Computed values

Crystal  System  Functional  Remark  Harmonic wavenumber (intensity-weighted mean) [cm-1]
α-cristobalite SiO2(101) with 2.4 OSiMe3 and 2.4 OH per nm²  band of the rock of CH3 bonded to Si (mixed with the motion of the slab's own bonds; 4 modes per cell) at the reacting site before the step O-H* + SiMe3(NMe2) → O-SiMe3* + HNMe2, 1.6 nm² cell  DFT-PBEsol  such values missed their lab check in r2SCAN+rVV10; one of several forms of this termination; less sure, as it couples to atoms that were held  761